{"compound": "YTiAs", "space_group": "P4/nmm", "method": "r²SCAN", "avg. Im ε_inter for λ from 800 to 2500 nm": 22}
{"compound": "YbTa₂B₆", "space_group": "P6/mmm", "method": "r²SCAN", "avg. Im ε_inter for λ from 800 to 2500 nm": 46}
{"compound": "LaCuSi", "space_group": "P6₃/mmc", "method": "r²SCAN", "avg. Im ε_inter for λ from 800 to 2500 nm": 26}
{"compound": "RhBi", "space_group": "Pnma", "method": "r²SCAN", "avg. Im ε_inter for λ from 800 to 2500 nm": 35}
{"compound": "MgNiGe2", "space_group": "P4/nmm", "method": "r²SCAN", "avg. Im ε_inter for λ from 800 to 2500 nm": 23}
{"compound": "Au₄Si", "space_group": "C222₁", "method": "r²SCAN", "avg. Im ε_inter for λ from 800 to 2500 nm": 38}
{"compound": "PtAg₆Au₅", "space_group": "Immm", "method": "r²SCAN", "avg. Im ε_inter for λ from 800 to 2500 nm": 26}
{"compound": "LaTiIr2Ga", "space_group": "I-4m2", "method": "r²SCAN", "avg. Im ε_inter for λ from 800 to 2500 nm": 35}
{"compound": "La₃Ir₃Si", "space_group": "C2/m", "method": "r²SCAN", "avg. Im ε_inter for λ from 800 to 2500 nm": 36}
{"compound": "CaBe2Ge2-type SmNi₂As₂", "method": "r²SCAN", "avg. Im ε_inter for λ from 800 to 2500 nm": 35}
{"compound": "CeRuSn", "space_group": "C2/m", "method": "r²SCAN", "avg. Im ε_inter for λ from 800 to 2500 nm": 28}
{"compound": "Y₂Pt₅Ga", "space_group": "I4mm", "method": "r²SCAN", "avg. Im ε_inter for λ from 800 to 2500 nm": 39}
{"compound": "MgZr₄Ag", "space_group": "P4/mmm", "method": "r²SCAN", "avg. Im ε_inter for λ from 800 to 2500 nm": 40}
{"compound": "SrIr₂GeSi", "space_group": "I4mm", "method": "r²SCAN", "avg. Im ε_inter for λ from 800 to 2500 nm": 15}
{"compound": "Dy₂Pd₂Pb", "space_group": "P4/mbm", "method": "r²SCAN", "avg. Im ε_inter for λ from 800 to 2500 nm": 35}
{"compound": "RhAs₄", "space_group": "P2₁/c", "method": "r²SCAN", "avg. Im ε_inter for λ from 800 to 2500 nm": 16}
{"compound": "Ti₄Rh₃Pt₂", "space_group": "C2/m", "method": "r²SCAN", "avg. Im ε_inter for λ from 800 to 2500 nm": 45}
{"compound": "La2Rh2CuGe3", "space_group": "Amm2", "method": "r²SCAN", "avg. Im ε_inter for λ from 800 to 2500 nm": 23}
{"compound": "CaZn₂Si₂", "space_group": "P4/nmm", "method": "r²SCAN", "avg. Im ε_inter for λ from 800 to 2500 nm": 16}
{"compound": "ZrTaSe₄", "space_group": "C2/m", "method": "r2SCAN+rVV10", "avg. Im ε_inter for λ from 800 to 2500 nm": 5.7}
{"compound": "Ca₃Cu₂Si₃", "space_group": "Cmcm", "method": "r²SCAN", "avg. Im ε_inter for λ from 800 to 2500 nm": 17}
{"compound": "hexagonal MgB₂", "method": "r²SCAN", "avg. Im ε_inter for λ from 800 to 2500 nm": 3.0}
{"compound": "Hf₆MoSb₂", "space_group": "P-62m", "method": "r²SCAN", "avg. Im ε_inter for λ from 800 to 2500 nm": 44}
{"compound": "Y2AuAl6Ge4", "space_group": "R-3m", "method": "r²SCAN", "avg. Im ε_inter for λ from 800 to 2500 nm": 15}